Computed values

Task: estimate the r2SCAN meta-GGA result for orthorhombic YNiAl3 intermetallic (Pnma, #62).
Answer: ρ 4.38 g/cm3, E_compound − E_competing phases -4 meV/atom, cohesive energy (E_coh) 4.54 eV atom⁻¹ and electronic DOS g(EF) 0.37 per eV per atom

Task: estimate the r2SCAN meta-GGA result for tetragonal Li3Ni4MnO8 (lithium nickel manganese oxide) (I4/mmm, #139).
Answer: ρ 5.40 g/cm3, E_compound − E_competing phases 50 meV/atom, cohesive energy (E_coh) 4.70 eV atom⁻¹ and electronic DOS g(EF) 0.20 per eV per atom

Task: estimate the r2SCAN meta-GGA result for Ca6Lu3Ir (P63/mmc).
Answer: ρ 4.44 g/cm3, E_compound − E_competing phases 94 meV/atom, cohesive energy (E_coh) 3.43 eV atom⁻¹ and electronic DOS g(EF) 0.76 per eV per atom

Q: What does r2SCAN meta-GGA give for half-Heusler BiNiLu (F-43m, #216)?
A: The ρ is 11.47 g/cm3 and the cohesive energy (E_coh) is 4.45 eV atom⁻¹.

When Zr2CS (P63/mmc) is measured, the density is 6.2 g/cm³ (theoretical density from lattice parameters).
Q: What does r2SCAN meta-GGA give for Zr2CS MAX phase (P63/mmc)?
A: The ρ is 6.06 g/cm3, the cohesive energy (E_coh) is 7.04 eV atom⁻¹ and the electronic DOS g(EF) is 0.176 per eV per atom.

Q: What does r2SCAN meta-GGA give for monoclinic CuFeVO5 (copper iron vanadium oxide) (C2/c, #15)?
A: The ρ is 4.31 g/cm3, the E_compound − E_competing phases is 48 meV/atom and the cohesive energy (E_coh) is 5.20 eV atom⁻¹.

Task: estimate the r2SCAN meta-GGA result for AgSrSF (P4/nmm).
Answer: ρ 5.43 g/cm3, E_compound − E_competing phases -16 meV/atom and cohesive energy (E_coh) 4.39 eV atom⁻¹

As measured, ZnAl2S4 (wurtzite, P63mc) has a density of 2.65 g/cm³ (experimental density).
Task: estimate the r2SCAN meta-GGA result for rhombohedral ZnAl2S4 (zinc aluminum sulfide) (R3m, #160).
Answer: ρ 2.98 g/cm3, E_compound − E_competing phases 121 meV/atom and cohesive energy (E_coh) 4.01 eV atom⁻¹

Q: What does r2SCAN+rVV10 give for IrTe2Cl (P21/c)?
A: The ρ is 7.99 g/cm3, the E_compound − E_competing phases is 21 meV/atom and the cohesive energy (E_coh) is 4.01 eV atom⁻¹.

Task: estimate the r2SCAN+D4 result for monoclinic C2NCl5 (P21/m, #11).
Answer: ρ 1.77 g/cm3

Task: estimate the r2SCAN meta-GGA result for tetragonal SrGdNiO4 (strontium gadolinium nickel oxide) (I4mm, #107).
Answer: ρ 7.12 g/cm3, E_compound − E_competing phases 9 meV/atom, cohesive energy (E_coh) 5.74 eV atom⁻¹ and electronic DOS g(EF) 0.12 per eV per atom

Task: estimate the r2SCAN+rVV10 result for monoclinic Au3AlCl6 (gold aluminum chloride) (C2/m, #12).
Answer: ρ 6.22 g/cm3, E_compound − E_competing phases 58 meV/atom and cohesive energy (E_coh) 3.18 eV atom⁻¹

Q: What does r2SCAN meta-GGA give for tetragonal Cs2LiLaBi2 intermetallic (P-4m2, #115)?
A: The ρ is 5.25 g/cm3, the E_compound − E_competing phases is -6 meV/atom and the cohesive energy (E_coh) is 2.72 eV atom⁻¹.

Q: What does r2SCAN+U give for triclinic Mn3Fe2Ti3O12 (manganese iron titanium oxide) (P1, #1)?
A: The ρ is 4.75 g/cm3 and the E_compound − E_competing phases is 25 meV/atom.

Task: estimate the r2SCAN+rVV10 result for monoclinic LiPH3Cl (Pc, #7).
Answer: ρ 1.39 g/cm3, E_compound − E_competing phases 31 meV/atom and cohesive energy (E_coh) 2.94 eV atom⁻¹

Task: estimate the DFT (PBE) result for Ba3VTe4Br (I4/mcm).
Answer: ρ 5.30 g/cm3, cohesive energy (E_coh) 3.83 eV atom⁻¹ and electronic DOS g(EF) 0.10 per eV per atom

Task: estimate the r2SCAN+rVV10 result for YAuO2(SeO4) (C2/m).
Answer: ρ 5.75 g/cm3, E_compound − E_competing phases 62 meV/atom and cohesive energy (E_coh) 4.57 eV atom⁻¹

Q: What does r2SCAN+rVV10 give for rhombohedral Gd2Mg8Bi7 intermetallic (R-3m, #166)?
A: The ρ is 6.75 g/cm3, the E_compound − E_competing phases is 10 meV/atom, the cohesive energy (E_coh) is 2.89 eV atom⁻¹ and the electronic DOS g(EF) is 0.19 per eV per atom.

Task: estimate the r2SCAN meta-GGA result for trigonal LuSrO2F (P-3m1, #164).
Answer: ρ 7.24 g/cm3, E_compound − E_competing phases 117 meV/atom and cohesive energy (E_coh) 6.24 eV atom⁻¹

Q: What does r2SCAN+rVV10 give for cubic In5CuSe4S4 (F-43m, #216)?
A: The ρ is 5.48 g/cm3, the E_compound − E_competing phases is 12 meV/atom, the cohesive energy (E_coh) is 3.57 eV atom⁻¹ and the electronic DOS g(EF) is 0.04 per eV per atom.

Q: What does DFT (PBE) give for tetragonal MnNa2AsCl (P4/nmm, #129)?
A: The ρ is 3.24 g/cm3, the E_compound − E_competing phases is 17 meV/atom and the cohesive energy (E_coh) is 3.06 eV atom⁻¹.

Task: estimate the r2SCAN+rVV10 result for monoclinic PdAu2Cl4 (palladium gold chloride) (C2/m, #12).
Answer: ρ 6.55 g/cm3 and cohesive energy (E_coh) 2.94 eV atom⁻¹

Task: estimate the DFT (PBE) result for Rb2PdP2 (Cmcm).
Answer: ρ 3.77 g/cm3, E_compound − E_competing phases -122 meV/atom and cohesive energy (E_coh) 2.97 eV atom⁻¹

Task: estimate the r2SCAN meta-GGA result for UON (Pnma).
Answer: ρ 12.23 g/cm3, E_compound − E_competing phases 196 meV/atom and cohesive energy (E_coh) 6.79 eV atom⁻¹

Task: estimate the DFT (PBE) result for orthorhombic CoSbAs (Fdd2, #43).
Answer: ρ 7.89 g/cm3, E_compound − E_competing phases 7 meV/atom, cohesive energy (E_coh) 3.82 eV atom⁻¹ and electronic DOS g(EF) 0.05 per eV per atom

Q: What does r2SCAN+rVV10 give for monoclinic La2IBr2 (C2/m, #12)?
A: The ρ is 5.23 g/cm3, the E_compound − E_competing phases is 47 meV/atom and the cohesive energy (E_coh) is 4.29 eV atom⁻¹.

Task: estimate the r2SCAN+rVV10 result for Ba3SbI3 (Pm-3m).
Answer: ρ 4.47 g/cm3, E_compound − E_competing phases 7 meV/atom and cohesive energy (E_coh) 3.80 eV atom⁻¹

Q: What does DFT (PBE) give for tetragonal Hf2NbV6 intermetallic (I41/amd, #141) (no spin)?
A: The ρ is 8.75 g/cm3, the cohesive energy (E_coh) is 5.78 eV atom⁻¹ and the electronic DOS g(EF) is 2.21 per eV per atom.

Task: estimate the r2SCAN meta-GGA result for AgC4N3 (R-3c).
Answer: ρ 3.04 g/cm3, E_compound − E_competing phases 530 meV/atom and cohesive energy (E_coh) 5.44 eV atom⁻¹

In the lab, MoO2 (rutile-type) shows a density of 6.47 g/cm³.
Q: What does r2SCAN+U give for MoO2 (C2/m)?
A: The ρ is 5.73 g/cm3, the E_compound − E_competing phases is 77 meV/atom and the electronic DOS g(EF) is 0.10 per eV per atom.

Task: estimate the r2SCAN+U+rVV10 result for monoclinic MnSbF8 (C2/c, #15).
Answer: ρ 3.93 g/cm3 and E_compound − E_competing phases 25 meV/atom

Q: What does r2SCAN+rVV10 give for tetragonal RaRb2SiS4 (I-42m, #121)?
A: The ρ is 3.94 g/cm3, the E_compound − E_competing phases is 96 meV/atom and the cohesive energy (E_coh) is 4.06 eV atom⁻¹.